When Fe$_{4}$AsPCl$_{2}$ [P4mm] (+3% (001) biaxial strain) is calculated with DFT-LDA, the net spin moment is 1.10 μ_B/atom. When Mg3ZnO4 [R3m] is calculated with AM05, the computed minimum direct energy gap is 2.251 eV. We ran PET-OMAD-S (machine-learned potential) on SrCaNCl [R3m] and found that its B$_{0}$ is 55 GPa. When Mn$_{2}$CoCuSb$_{2}$ [R3m] is calculated with DFT-LDA (remark: doubtful: it includes the strain energy of another functional's geometry), the ΔE$_{f}$ is 0.15 eV/atom. When Ge$_{2}$Bi$_{2}$Te$_{5}$ [R3m] (+1.5% (0001) biaxial strain) is calculated with rev-vdW-DF2, the volume per atom is 32.4 Å3/atom. When CuAu-I ordered In$_{0.5}$Ga$_{0.5}$As is calculated with HSE06 hybrid DFT, the computed band gap E$_{g}$ is 0.71 eV. Experimentally, In0.5Ga0.5As (alloy) has a band gap of 0.8 eV (polycrystal, 100 K, direct, n = 5e16 to 2.5e18 cm-3, photoconductivity). We ran r2SCAN meta-GGA on Hf$_{5}$TaC$_{4}$ [P-3m1] (fixed Hf$_{5}$VC$_{4}$ cell) and found that its computed band gap E$_{g}$ is 0.00 eV. When Mg$_{9}$Tb$_{11}$Ni$_{4}$ [Cmmm] is calculated with DFT (PBE) (remark: 4f levels left out), the computed E$_{CBM}$ − E$_{VBM}$ over the mesh k-points only (may exceed the true E$_{g}$, taken as 0 if below 0.1 eV) is 0.00 eV. We ran PBE0@PBE on InGaO$_{3}$ [R-3] and found that its computed band gap E$_{g}$ is 3.68 eV. In experiments on InGaO3 (β-Ga2O3 type, C2/m), the band gap is 3.3 eV (approximate). We ran PBE+D2 on RhCu [Pmma] (+2.4% uniaxial deformation along [010]) and found that its computed band gap E$_{g}$ is 0.00 eV. We ran HSE06@PBE on Ga$_{5}$AlP$_{6}$ [P3m1] and found that its computed minimum direct energy gap is 2.428 eV. When HfZrVN$_{3}$ [I4mm] is calculated with MACE-MPA-0 (machine-learned potential), the ΔE$_{f}$ is -1.50 eV/atom.